Simulation summary

HSE06 ΔSCF on r2SCAN+rVV10 geometries run on OH-terminated amorphous InGaZnO4 (6.9 OH nm⁻²), In atom (in ClHInO; bonded to O and Cl, and to 3 O of the surface) of the adsorbed product of the step O-InCl2* + H2O → O-InCl(OH)* + HCl (earlier: InCl3 monomer binds at O-H and loses Cl as HCl), adsorbed at a surface density of 0.86 × 10¹⁴ per cm² (remark: not checked against measurements; one small patch, and a learned potential made the glass; the surface is metastable, as it has a lower form; the product may have lower forms) finished: EB(In 3d5/2) − EB(In 3d5/2 of In bonded to 3 Cl in gas-phase InCl3) = -3.34 eV
LDA on PBEsol geometries run on Ru (space group #194), random distribution of Zr on the Ru sublattice, c = 12.0/100 per lattice site finished: g(EF), electronic density of states per atom at the Fermi level = 0.86 states/(eV atom)
r2SCAN+rVV10 run on ZrO2(-111) (monoclinic, fluorinated surface, 18.0 F/nm²), reaction Zr* + F* + HNMe2(g) → Zr(NMe2)* + HF(g) at a top Zr atom (originally bonded to 6 F; already out on the surface, 6.4 Å from its lattice site), rebuilt surface geometry, in-plane cell area 1.33 nm² (remark: not checked against measurements; includes a rearrangement of the surface; the surface has many rebuilt forms, and lower ones may exist; the surface is metastable, as it has a lower form) finished: reaction energy of the ligand's uptake = 0.72 eV
transition-state theory with Eckart tunneling on ωB97M-V//ωB97X-D3(BJ) run on gas-phase oxidative addition WCp2 + NH3 → WH(NH2)Cp2 (remark: this method missed its lab check on rates; needs a change of spin, so may be far slower; another path, which needs no crossing of spins, may set the rate; may be far slower at low pressure; strong spin-orbit coupling is left out) finished: log10 per-collision reaction probability (singlet PES, HPL, 100 °C) = -10.2, log10 per-collision reaction probability (singlet PES, HPL, 200 °C) = -9.1, log10 per-collision reaction probability (singlet PES, HPL, 300 °C) = -8.3, log10 per-collision reaction probability (singlet PES, HPL, 400 °C) = -7.6
r2SCAN with semicore states run on amorphous In-Zn oxide (In:Zn = 1:1), O atom (bonded to 2 In and 2 Zn at 1.98 to 2.12 Å), defect-free, quenched sample 5 (remark: such values missed their lab check; a learned potential made the glass) finished: C_Q(¹⁷O) = 3.33 MHz
HSE06 hybrid DFT run on Ge4Se3S (space group P-1), Ga on Ge's site, an ordered alloy, on the 2i site with 1 S + 2 Se neighbours at a mean 2.53 Å (remark: a charge may not be stable; unreliable, as a larger cell changes the relaxation energy greatly; not checked against measurements) finished: relaxation energy for electron capture in charge state 0 = 0.42 eV, mean phonon energy of the q → q − 1 electron-capture transition with q = 0 = 23 meV
HSE06 hybrid DFT run on α-quartz SiO2 (space group P3221), Ga on Si's site next to interstitial K, in its lowest form at each charge (remark: depends on the cell's size; not checked against measurements) finished: relaxation volume ΔV_rel of the +1 charge state, Fermi energy at the valence band edge = 40.7 Å^3, relaxation volume for q = +1, EF at the CBM = 57.5 Å^3
r2SCAN+rVV10 run on CdF2(111), reaction Cd(Me2amd)2* → Cd vacancy + Cd(Me2amd)2(g) (Me2amd = N,N'-dimethylacetamidinate) at a top Cd atom (originally bonded to 7 F), 1.50 nm² cell (remark: not checked against measurements; a state may be metastable) finished: desorption energy of the volatile etch product = 4.35 eV
rev-vdW-DF2 run on H-covered Si(001)-2×1, band of the bend of SiH bonded to three Si (4 modes per cell) at the reacting site after the step H* + H* → H2(g) (with one atom from each of two neighbouring top atoms that aren't dimerised (SiH-H and SiH-H); each site atom also has an outer H), 2.4 nm² cell (remark: not checked against measurements; the product may have lower forms) finished: surface-normal component of the infrared intensity per cell = 0.4 km/mol
rev-vdW-DF2//r2SCAN+rVV10 run on α-AlF3(11-20), reaction Al(HCOO)2* + F* → Al vacancy + AlF(HCOO)2(g) at a top Al atom (originally bonded to 5 F), 1.39 nm² cell (remark: not checked against measurements) finished: desorption energy of the volatile etch product = 5.16 eV
PBE0-D3(BJ)//ωB97X-D3(BJ) run on the gas-phase protolysis SiHCl(CH3)2 + HCl → SiHCl2CH3 + CH4 finished: molar reaction enthalpy ΔrH at T = 298 K = -93.3 kJ mol⁻¹
LAK on r2SCAN geometries run on amorphous Ga-Zn oxide (Ga:Zn = 1:5), Zn atom (bonded to 5 O at 1.94 to 2.41 Å), defect-free, quenched sample 7 (remark: such values missed their lab check; a learned potential made the glass) finished: ⁶⁷Zn quadrupole coupling C_Q (eQV_zz/h) = 29.3 MHz
ωB97X-D3(BJ) run on gas-phase TS for protolytic formation of Al(CH3S)(CH3)2 from AlH(CH3)2 and CH3SH with release of H2, singlet PES finished: length of the Al-H bond being cleaved = 1.74 Å, Mayer bond order for the Al-H bond being cleaved = 0.57, length of the H-S bond being cleaved = 1.58 Å, Mayer bond order for the H-S bond being cleaved = 0.49, interatomic distance R(Al-S) of the incipient bond = 2.38 Å, Mayer's bond order for the nascent aluminum-sulfur bond = 0.66
ωB97M-V/SMD//B3LYP-D4 run on hydrolysis of the Y-O bond of Y(OH)2(H2O)-OSi(OH)3 under acidic conditions with H3O⁺ in aqueous solution (cluster model of a silicate of Y), hydrolysis in 1 M etchant with 3 extra explicit solvent waters (remark: this method missed its lab check; the metal has fewer neighbors than in many solids, so may react far more easily than its film; the metal may hold too few waters; ωB97M-V's barriers on metals are below measured ones; forms with a further bridge, which can be much lower, were left out) finished: in vacuo electronic energy contribution to the free energy of activation at 25 °C = -9.4 kJ mol⁻¹, solvation contribution to the Gibbs free energy of activation (implicit solvent, 25 °C) = 59.5 kJ mol⁻¹, ΔZPE‡ at 25 °C = -2.5 kJ mol⁻¹, thermal enthalpy component of the free energy barrier at 25 °C = -4.3 kJ mol⁻¹
HSE06 on r2SCAN geometries run on amorphous In-Ga-Zn oxide (In:Ga:Zn = 2:3:1), Ga atom (bonded to 4 O; to 5 O without the defect; 3.82 Å from the defect) at an O vacancy (charge 0; the missing O was bonded to 1 In, 1 Ga and 2 Zn; nearest metals Ga at 1.3 Å, Zn at 1.8 Å, Zn at 1.9 Å, In at 2.4 Å and In at 3.3 Å) (remark: such values missed their lab check; a learned potential made the glass) finished: quadrupole interaction constant C_Q of the ⁷¹Ga nucleus = -5.3 MHz
r2SCAN+rVV10 run on Cl-substituted TiO2-terminated tetragonal SrTiO3(001), initially bare, with 7.4 O per nm² each swapped for 2 Cl, surface unit cell of 1.21 nm² (remark: a rebuilt layer, which a real surface needn't reach; from a provisional projection) finished: avg. ICOHP(Ti–O) before modification (intact back bonds, lifted surface Ti bound to 3 added Cl) = -4.58 eV, mean ICOHP of unbroken Ti–O backbonds after surface modification (lifted surface Ti bound to 3 added Cl) = -6.93 eV
r2SCAN meta-GGA run on oxygen interstitial defect in amorphous In-Ga-Zn oxide of metal composition In:Ga:Zn = 2:1:3, at a site where it rests at charge 0 as a peroxide ion, with O bonded to Ga at 1.91 Å, In at 2.38 Å, and O bonded to Zn at 2.01 Å, Zn at 2.02 Å, Zn at 2.15 Å, Fermi level at the conduction band minimum, against ½O2 (remark: a learned potential made the glass; not checked against measurements, and a related check on crystals missed; one site in one model; includes a lasting rearrangement of the glass) finished: ΔEf (charge -2) = -0.57 eV
ωB97M-V/SMD//B3LYP-D4 with no outer waters run on aqueous conversion of [Zn(C7H4O3)(H2O)4] (octahedral, singlet, ligand bound by 1 carboxyl O and 1 phenolic O) to [Zn(C7H5O3)(OH)(H2O)3] (trigonal bipyramidal, singlet, ligand bound by 1 carboxyl O, protonated at phenolic O), balanced by liquid water; ligand, in any protonation state: salicylate (remark: not checked against measurements) finished: standard Gibbs free energy change at 25 °C = 10.8 kJ mol⁻¹
r2SCAN+rVV10 on rescaled r2SCAN geometries run on WN (space group Pm-3m), B trapped at a vacancy of W (remark: not checked against measurements) finished: log10 of the vacancy concentration per host atom required to trap 50% of the B at 100 °C = -13.9, log10 of the vacancy concentration per host atom required to trap 50% of the B at 400 °C = -8.5, log10 of the vacancy concentration per host atom required to trap 50% of the B at 800 °C = -5.9
RPBE//rev-vdW-DF2 run on reaction Co(acac)2* → Co(CH3C(O)CHC(CH2)O)(acac)* + H* on Co/Si-terminated CoSi(100) precovered with 10.2 H per nm², 1.56 nm² cell, acac: acetylacetonate finished: transition-state energy relative to the gas-phase reactant = 2.90 eV, change in apparent activation energy relative to the clean surface, both measured from the gas phase = 2.27 eV
RPBE//rev-vdW-DF2 run on CH3CHCH2* → CH2CHCH2* + H* on Ir(211) already carrying 7.3 × 10¹⁴ CO/cm², 1.09 nm² surface supercell (remark: the layer rearranges into a higher form than its reference, and a lower one may exist; the layer rearranges into a lower form than its reference; the layer has a lower arrangement that the search missed; the barrier may be too high, as the path starts above the reactants' lowest state) finished: activation barrier for the back reaction starting from separately adsorbed products = 0.63 eV
r2SCAN on r2SCAN+rVV10 geometries run on amorphous WO3, reaction W-O + HBr → W-Br + H-O of one molecule with one W-O bond, at one 1.91 Å bond picked as typical, with the attacked W bonded to 5 O, and the leaving O to 2 W at an angle of 108° to the bond (remark: the same calculation in r2SCAN+rVV10 missed its lab check on reaction energies; a learned potential made the glass; its cells are open ones, with large voids; the search is unsure in glasses with a metal; the attacked bond doesn't fully break) finished: overall reaction energy from the free gas molecule and guest-free glass to the product (negative if downhill) = -0.16 eV
LC-ωPBE-D3(BJ)/SMD//B3LYP-D4 run on aqueous Si-N bond-breaking etch reaction between two HF molecules and the Si(NHSiH3)2(NH2)-NH2 cluster model of SiN_x, extra explicit H2O: 3, etchant: 1 mol/L, preassociated, mechanism: associative (remark: this method missed its lab check) finished: free energy of the product complex with respect to the isolated reactants at 25 °C = -108.2 kJ mol⁻¹
r2SCAN+rVV10//rev-vdW-DF2 run on SiH3Cl* → SiH2Cl* + H* on Mo-precovered, Si-terminated tetragonal MoSi2(112) (19.4 Mo/nm²), 1.24 nm² surface supercell (remark: the same calculation in rev-vdW-DF2 missed its lab check on clean surfaces' barriers; an adsorbed state may be short-lived; it may split as it lands; the path may rise further; only an estimate, as no saddle converged) finished: Ea from the adsorbed reactant = 0.24 eV
PBEsol (partly with r2SCAN force constants) + T-matrix and Boltzmann transport run on InN, Mo_In center, charge state +3, free-carrier scattering neglected, defect concentration 1 × 10²⁰ cm⁻³ (remark: the same calculation in r2SCAN missed its lab check on dopants that give free carriers; the defect's scattering is probably a little low; the change in the bonds probably reaches beyond the atoms calculated; from a small supercell, whose images affect the defect strongly; the host's gap nearly or wholly closes in this functional) finished: mean defect-induced phonon scattering rate at 0.5 THz = 0.025 ns⁻¹, mean defect-induced phonon scattering rate at 1 THz = 0.43 ns⁻¹, mean defect-induced phonon scattering rate at 1.5 THz = 2.7 ns⁻¹, mean defect-induced phonon scattering rate at 2 THz = 11 ns⁻¹, mean defect-induced phonon scattering rate at 3 THz = 66 ns⁻¹, mean defect-induced phonon scattering rate at 4 THz = 86 ns⁻¹
r2SCAN with HSE06 band edges + a polaron self-interaction correction run on GaAl3P4 (space group #215), Na_Ga center, ordered alloy, at the chemical-potential limit that minimizes the defect formation energy, μ_Na = -0.71 eV and μ_Ga = -0.74 eV referenced to the elements (remark: not checked against measurements) finished: formation energy at the VBM for charge state -1 = 3.93 eV
PBEsol on HSE06 geometries run on α-Al2O3 (space group #167), Cu_i–N_O pair, charge +1, spin 1/2, about C1 symmetry, nucleus: Cu with 1 N at 1.90 Å, 5 O at 1.96 to 2.05 Å and 2 Al at 2.22 to 2.25 Å, part of the defect and with the most spin (remark: not checked against measurements) finished: copper-63 quadrupolar coupling constant = -67.9 MHz
transition-state theory with Eckart tunneling on PBE0-D3(BJ)//ωB97X-D3(BJ) run on Ta(N(CH3)2)5 + SiH2Cl2 → Ta(N(CH3)2)4(SiHCl2) + HN(CH3)2 (silylation, gas phase) (remark: not checked against measurements) finished: base-10 logarithm of the limiting high-pressure rate constant k∞ in cm³ molecule⁻¹ s⁻¹ at 100 °C = -27.5, base-10 logarithm of the limiting high-pressure rate constant k∞ in cm³ molecule⁻¹ s⁻¹ at 200 °C = -25.2, base-10 logarithm of the limiting high-pressure rate constant k∞ in cm³ molecule⁻¹ s⁻¹ at 300 °C = -23.6, base-10 logarithm of the limiting high-pressure rate constant k∞ in cm³ molecule⁻¹ s⁻¹ at 400 °C = -22.5
r2SCAN meta-GGA run on hexagonal La2O3, Si_La center, net spin moment: 1 μB for charge 0, 0 μB for charge -1, metastable defect configuration for charge -1 (remark: one charge is never the lowest (negative U); depends on the cell's size; such energies were too low in their lab check) finished: vertical optical transition energy for electron ionization at q = -1 = 0.74 eV
HSE06 + transition-state theory with r2SCAN prefactors run on hydrogen interstitial defect in amorphous In-Ga-Zn oxide of metal composition In:Ga:Zn = 1:1:2, sample #6, 162 atoms (remark: a learned potential made the glass; the activation energy is too high, to judge by measurements) finished: activation energy of the defect diffusion coefficient, charge +1, 100–400 °C = 1.13 eV, log₁₀(D₀ / cm² s⁻¹) for charge state +1, 100–400 °C = -1.7
ωB97X-D3(BJ) run on the transition state of the gas-phase ligand exchange ReF6 + AlH3 → ReHF5 + AlH2F, doublet path, step 1 of 2 finished: absolute frequency of the imaginary mode = 265 1/cm, q_Hirshfeld (first reactant fragment) = 0.16 e, net unpaired spin population on the atoms from the first reactant = 0.97
RPBE//rev-vdW-DF2 run on reaction Ti(N(CH3)2)2Cl2* → Ti(N(CH3)2)2Cl* + Cl* on Al-terminated γ-TiAl(110) precovered with 7.3 CH3 per nm², 1.37 nm² surface supercell (remark: the barrier may be far too high, as the path may not begin at the reactant's lowest pose; the surface itself rearranges; counts from the reactant's rearranged layer; any barrier to entering the layer is left out) finished: transition-state energy relative to the gas-phase reactant = 1.91 eV